orthorhombic Ca3Au9Sb2 (space group Immm, #71) was studied in r²SCAN, where its mean atoms-in-molecules (AIM) basin volume for Ca equals 14.1 Å3, its mean atoms-in-molecules (AIM) basin volume for Au equals 24.4 Å3 and its mean atoms-in-molecules (AIM) basin volume for Sb equals 23.1 Å3.
monoclinic ZnCoP2O7 (space group P2_1/c, #14) was studied in r2SCAN+U shifted to the HSE06 gap, where its RI (λ = 589 nm, ⊥ ab plane) equals 1.70, its refractive index along the a axis at 589 nm equals 1.72 and its nb(589 nm) equals 1.73.
Within r²SCAN, triclinic Cs2Al2O(AsO4)2 (space group P-1, #2) is found to have a 5p orbital population per Cs atom (occupied states) of 5.9, a VBM-referenced center of mass of the occupied Cs 5p partial DOS of -5.70 eV, a 3p orbital population per Al atom (occupied states) of 0.7, a VBM-referenced center of mass of the occupied Al 3p partial DOS of -3.40 eV, a 4s orbital population per As atom (occupied states) of 0.5 and a VBM-referenced center of mass of the occupied As 4s partial DOS of -8.36 eV.
Within r²SCAN, ScTaB4 (space group Immm) is found to have a size of the Ta NMR quadrupolar coupling CQ of 736 MHz, a highest ν_NQR(Ta) of 156 MHz, an EFG Vzz (B) of 0.30 ×10²¹ V/m², an EFG asymmetry parameter η at the B site of 0.73, a size of the B NMR quadrupolar coupling CQ of 0.290 MHz and a highest ν_NQR(B) of 0.157 MHz.